Calculated properties

BaMnPBi [I4/mmm] by PBE → lowest Γ-point phonon frequency excluding acoustic modes (imaginary reported as negative) 36.55 cm-1
MnFe2CoNi8 [No. 123] by PET-OMat-S (machine-learned potential) → lowest Γ-point phonon frequency excluding acoustic modes (imaginary reported as negative) 112.6 cm-1